Computed values

* SbInSeTe2, Te_Se (q = 0) center in a sheet, 35-atom cell: PBEsol (remark: doubtful) electron affinity χ 4.36 eV
* zinc-blende GaSb [F-43m], (110) surface, 8.8 Å film: r²SCAN+D4 IP 4.72 eV; vs experimental value: ionisation energy = 4.76 eV (single crystal, (110) face, photoelectric threshold)